formula, space group, functional, remark, alloy formation enthalpy from the P-43m parent compounds LiAg3ZrSe4 and LiCu3ZrSe4 [meV atom⁻¹]
LiCuAg2ZrSe4, P-42m, TM, doubtful: the cell and its end members may not have kept one structure, -14.55